Calculated properties

[HSE06 on r2SCAN geometries] amorphous InGaZnO4 of low density (4.75 g/cm³), Ga atom (bonded to 4 O at 1.77 to 2.00 Å), defect-free, quenched sample 3 (remark: such values missed their lab check; a learned potential made the glass): ⁷¹Ga NMR quadrupolar coupling parameter C_Q = 29.4 MHz